| formula | symmetry | system | theory | result |
|---|---|---|---|---|
| ordered Sb₂Se₀.₅Te₂.₅ | Cm, monoclinic | (010) surface plane, 4.2 Å film | PBEsol | ⟨d_NN⟩ 2.722 angstrom; extent of the slab's atomic coordinates along the surface normal 4.282 angstrom; smallest interatomic separation 2.576 angstrom |
| Cd₂Hg₃S₃Te₃Zn | Cm, monoclinic | (010) surface plane, 6.5 Å film | r2SCAN | ⟨d_NN⟩ 2.520 angstrom; extent of the slab's atomic coordinates along the surface normal 4.712 angstrom; smallest interatomic separation 2.367 angstrom |
| ordered AlP₀.₅Sb₀.₅ | R3m, rhombohedral | (112̄0) surface plane, 12.4 Å film | r2SCAN | ⟨d_NN⟩ 2.428 angstrom; extent of the slab's atomic coordinates along the surface normal 11.39 angstrom; smallest interatomic separation 2.317 angstrom |
| tetrarooseveltite (AsBiO₄) | - | (001) surface plane, 5.9 Å film | PBE | ⟨d_NN⟩ 1.847 angstrom; extent of the slab's atomic coordinates along the surface normal 4.731 angstrom; smallest interatomic separation 1.707 angstrom |
| PtS₂SeSnTe | - | ultrathin sheet | PBEsol | ⟨d_NN⟩ 2.499 angstrom; height difference Δz between the highest and lowest atoms 3.618 angstrom; a 7.440 angstrom; unit-cell edge length b 12.80 angstrom; avg. distance from Se to its 3 NNs 2.626 angstrom; avg. distance from Te to its 3 NNs 2.805 angstrom |
| AlAsInP | R3m, rhombohedral | (112̄0) surface plane, 10.3 Å film | PBE | ⟨d_NN⟩ 2.458 angstrom; extent of the slab's atomic coordinates along the surface normal 9.156 angstrom; smallest interatomic separation 2.360 angstrom |
| GaInO₃ | R3̄, rhombohedral | (0001) surface plane, 14.3 Å film | PBE | ⟨d_NN⟩ 2.008 angstrom; extent of the slab's atomic coordinates along the surface normal 12.22 angstrom; smallest interatomic separation 1.941 angstrom |
| Cu₂LaSn₂ | P4/nmm, tetragonal | (100) surface plane, 6.8 Å film | PBE | ⟨d_NN⟩ 2.762 angstrom; extent of the slab's atomic coordinates along the surface normal 5.071 angstrom; smallest interatomic separation 2.565 angstrom |
| CSiTi₂ | Imm2, orthorhombic | (100) surface plane, 7.3 Å film | PBEsol | ⟨d_NN⟩ 2.095 angstrom; extent of the slab's atomic coordinates along the surface normal 6.292 angstrom; smallest interatomic separation 1.899 angstrom |
| B27-BTi | - | (001) surface plane, 6.8 Å film | PBEsol | ⟨d_NN⟩ 2.001 angstrom; extent of the slab's atomic coordinates along the surface normal 5.659 angstrom; smallest interatomic separation 1.723 angstrom |
| CGe₂Sn₃ | P3m1, trigonal | (112̄0) surface plane, 8.1 Å film | PBEsol | ⟨d_NN⟩ 2.401 angstrom; extent of the slab's atomic coordinates along the surface normal 7.353 angstrom; smallest interatomic separation 2.098 angstrom |
| BiLi₃ | P6₃/mmc, hexagonal | (101̄0) surface plane, 8.3 Å film | PBE | ⟨d_NN⟩ 2.658 angstrom; extent of the slab's atomic coordinates along the surface normal 6.594 angstrom; smallest interatomic separation 2.604 angstrom |
| MoN₂Zr | P6̄m2, hexagonal | (112̄0) surface plane, 4.5 Å film | PBEsol | ⟨d_NN⟩ 2.040 angstrom; extent of the slab's atomic coordinates along the surface normal 3.031 angstrom; smallest interatomic separation 2.010 angstrom |
| NbTi | Cmmm | (100) surface, 9.7 Å film | PBEsol | ⟨d_NN⟩ 2.724 angstrom; extent of the slab's atomic coordinates along the surface normal 7.823 angstrom; smallest interatomic separation 2.694 angstrom |
| HfS₄Sn | Imma, orthorhombic | (110) surface plane, 7.8 Å film | PBE | ⟨d_NN⟩ 2.456 angstrom; extent of the slab's atomic coordinates along the surface normal 5.970 angstrom; smallest interatomic separation 2.416 angstrom |
| CoNiPt | - | slab cut parallel to the (001) plane, about 13 Å thick ({0001} on the underlying hexagonal axes), with Au for the outermost Pt | PBE | ⟨d_NN⟩ 2.527 angstrom; height difference Δz between the highest and lowest atoms 10.93 angstrom; separation between a replacement atom and the closest atom in the rest of the thin film 2.616 angstrom |
| LaOS | Cmce, orthorhombic | (110) surface plane, 5.4 Å film | r2SCAN | ⟨d_NN⟩ 2.152 angstrom; extent of the slab's atomic coordinates along the surface normal 4.506 angstrom; smallest interatomic separation 2.103 angstrom |
| NiPtSn₂Zr₂ | R3m, rhombohedral | (112̄0) surface plane, 4.4 Å film | PBE | ⟨d_NN⟩ 2.552 angstrom; extent of the slab's atomic coordinates along the surface normal 2.626 angstrom; smallest interatomic separation 2.401 angstrom |
| CuO | P4₂/mmc, tetragonal | (101) surface plane, 5.1 Å film | PBE | ⟨d_NN⟩ 1.859 angstrom; extent of the slab's atomic coordinates along the surface normal 3.597 angstrom; smallest interatomic separation 1.834 angstrom |
| HfO₄V | Cmmm, orthorhombic | (100) surface plane, 9.8 Å film | PBEsol | ⟨d_NN⟩ 1.902 angstrom; extent of the slab's atomic coordinates along the surface normal 9.156 angstrom; smallest interatomic separation 1.799 angstrom |
| Al₃Li | - | slab cut parallel to the (100) plane, about 10 Å thick, with Mg for the outermost Al | PBE | ⟨d_NN⟩ 2.804 angstrom; height difference Δz between the highest and lowest atoms 8.764 angstrom; separation between a replacement atom and the closest atom in the rest of the thin film 2.766 angstrom |
| NiP2 | - | (001) film, about 14 Å thick, with S for the outermost P | PBEsol | ⟨d_NN⟩ 2.193 angstrom; height difference Δz between the highest and lowest atoms 12.11 angstrom; separation between a replacement atom and the closest atom in the rest of the thin film 2.163 angstrom |
| AsSbSnZn | R3m, rhombohedral | (112̄0) surface plane, 10.6 Å film | PBEsol | ⟨d_NN⟩ 2.547 angstrom; extent of the slab's atomic coordinates along the surface normal 9.283 angstrom; smallest interatomic separation 2.400 angstrom |
| FeNi | R3̄m, rhombohedral | (112̄0) surface plane, 5.0 Å film | PBE | ⟨d_NN⟩ 2.430 angstrom; extent of the slab's atomic coordinates along the surface normal 3.688 angstrom; smallest interatomic separation 2.406 angstrom |
| ordered PbSe₀.₈Te₀.₂ | R3̄m, rhombohedral | (112̄0) surface plane, 6.5 Å film | PBEsol | ⟨d_NN⟩ 2.895 angstrom; extent of the slab's atomic coordinates along the surface normal 4.570 angstrom; smallest interatomic separation 2.798 angstrom |
| ordered Hf₀.₂Ti₀.₈N | I4/m, tetragonal | (001) surface plane, 4.3 Å film | PBE | ⟨d_NN⟩ 2.097 angstrom; extent of the slab's atomic coordinates along the surface normal 2.291 angstrom; smallest interatomic separation 2.091 angstrom |
| BiSbSe₂Te | R3m, rhombohedral | ultrathin sheet, 3 layers | PBE+D3(BJ) | ⟨d_NN⟩ 2.901 angstrom; height difference Δz between the highest and lowest atoms 26.46 angstrom; avg. interlayer spacing 9.623 angstrom |
| CuO₂Sn | P4mm, tetragonal | ultrathin sheet, 3 layers | rev-vdW-DF2 | ⟨d_NN⟩ 2.023 angstrom; height difference Δz between the highest and lowest atoms 10.48 angstrom; avg. interlayer spacing 4.454 angstrom |
| thortveitite-type O₇Sc₂Si₂ | - | (110) surface plane, 15.4 Å film | PBE | ⟨d_NN⟩ 1.721 angstrom; extent of the slab's atomic coordinates along the surface normal 14.45 angstrom; smallest interatomic separation 1.622 angstrom |
| alpha-PbO2-type O₂Ti | - | (010) surface plane, 11.0 Å film | PBEsol | ⟨d_NN⟩ 1.844 angstrom; extent of the slab's atomic coordinates along the surface normal 9.795 angstrom; smallest interatomic separation 1.799 angstrom |
| α-CTa₂ | - | (101̄0) surface plane, 10.7 Å film | r2SCAN | ⟨d_NN⟩ 2.155 angstrom; extent of the slab's atomic coordinates along the surface normal 9.449 angstrom; smallest interatomic separation 2.099 angstrom |
| rock-salt CZr | Fm3̄m, cubic | (001) surface plane, 11.8 Å film | PBE | ⟨d_NN⟩ 2.307 angstrom; extent of the slab's atomic coordinates along the surface normal 9.409 angstrom; smallest interatomic separation 2.249 angstrom |